Formula  Method  Remark  Result
layered antiperovskite Na4OI2(001) covered by trigonal TiSe2(0001)  r²SCAN+rVV10  this method failed a lab check: work of separation  work of interfacial separation 0.224 J m-2
enargite Cu3AsS4(010) covered by tetragonal CuBSe2(101)  r²SCAN+rVV10  -  work of interfacial separation 0.628 J m-2; shortest interatomic distance across the interface 2.15 Å; interface dipole potential -0.251 eV
cubic GaSb(110) covered by rhombohedral NaInSe2(10-14)  r²SCAN+rVV10  -  work of interfacial separation 0.470 J m-2; shortest interatomic distance across the interface 2.48 Å; interface dipole potential -0.944 eV
Pm-3m Ti3AlN(100) on F-43m AlSb(100)  r²SCAN+rVV10  this method failed a lab check: work of separation  work of interfacial separation 1.68 J m-2
tetragonal HgCdTe2(100) [zincblende (110)] covered by cubic GaP(110)  r²SCAN+rVV10 with HSE06 band edges  -  barrier height for holes going from GaP to HgCdTe2 -0.0606 eV; barrier height for electrons going from HgCdTe2 to GaP 1.72 eV
I4/mmm Y2BiO2(001) on Pm-3m TiTc(100), fit 2  r²SCAN+rVV10  -  work of interfacial separation 2.81 J m-2; shortest interatomic distance across the interface 2.69 Å; Φ(Y2BiO2) − Φ(TiTc) 0.755 eV
I4/mcm Hf2Ge(112) on F-43m ZnS(110)  r²SCAN+rVV10  -  shortest interatomic distance across the interface 2.42 Å; interface dipole potential -1.01 eV
trigonal CdAs2O6(10-10) covered by cubic HfO2(110)  r²SCAN+rVV10  -  work of interfacial separation 1.22 J m-2; shortest interatomic distance across the interface 1.70 Å; interface dipole potential -2.58 eV